With transition-state theory on r2SCAN-D4//PBE0-D3(BJ), we obtain for the gas-phase reaction MoMe6 + NH3 → MoMe5(NH2) + CH4 (remark: not checked against measurements; the barrier from the reactants' complex may be much higher) a base-10 logarithm of the per-molecule reaction rate in s⁻¹ at 200 °C and p(co-reactant) = 100 Pa of -6.0, a base-10 logarithm of the per-molecule reaction rate in s⁻¹ at 300 °C and p(co-reactant) = 100 Pa of -4.6 and a base-10 logarithm of the per-molecule reaction rate in s⁻¹ at 400 °C and p(co-reactant) = 100 Pa of -3.6. With r2SCAN+rVV10, we obtain for an F atom (bonded to 2 Hf of the surface) of reacted WF6 (split into F5OW (with O from the slab, on Hf) and F (on Hf)) on clean (001)-oriented monoclinic HfO$_{2}$ surface (areal coverage of 0.95 per square nanometer) (remark: the surface is metastable, as it has a lower form; other products may be lower) a shortest F(adsorbate)–Hf(surface) bond length of 2.08 Å, a longest F–Hf bond length to the surface of 2.16 Å and a z coordinate relative to the highest non-hydrogen atom of the slab without adsorbate of 0.1 Å.